DFT results

Formula	Symmetry	System	experiment	Theory	Theoretical band gap [eV]
SrCaCu2O4	P4/mmm	-3% biaxial strain in the (110) plane	-	AM05	0.00
Ba1 Mg1 N1 Na2 O8 P1	#143	+3.6% uniaxial strain along [11-20], other dimensions held	-	rev-vdW-DF2	4.09
Hf1 Pt1 Si1	#216	on the lattice of TiPtSi	-	GW (G0W0 from PBEsol)	1.93
Mn1 Si2 Sr1	#139	at 4 GPa	-	DFT (LDA)	0.00
C2 Pt1 Rb2	#164	on the lattice of Cs2PtC2	-	DFT (r2SCAN)	1.04
Al1 Ga2 In3 P6	#156	-1.2% biaxial strain in the (0001) plane	-	HSE06@PBE	1.65
ZrCl4	P2/c	+1.2% shear strain between [001] and [010]	-	hybrid DFT (HSE06)	4.84
GeSi2N4	Pm	-	-	HSE06@PBE	5.20
Ag1 Cu1 Se1	#129	-	-	DFT (PBEsol)	0.00
ordered W0.75Mo0.25Se2	#187	-	-	WC	0.88
Li1 Na1 Nb2 O6	#146	-2.4% uniaxial strain along [0001]	-	WC	3.23
Bi1 K1 O6 Ti2	#123	-	K0.5Bi0.5TiO3 (alloy, P4mm): optical gap 3.01 eV (ceramic, direct, UV-visible)	GW (G0W0 from PBE)	3.12
Hf1 O6 Sr2 Zr1	#38	-	-	DFT (PBE)	3.76
ordered ZnSe0.5Te0.5	#6	Pm order with 56% unlike pairs	ZnSe0.5Te0.5 (alloy, F-43m): band gap 2.3 eV	DFT (PBE)	1.04
ordered PtS0.75Se1.25	#156	+2.4% biaxial strain in the (0001) plane, other dimensions held	-	DFT (LDA)	0.00
Pb2SnHf3O9	P4/mmm	-	-	DFT (PBE)	2.16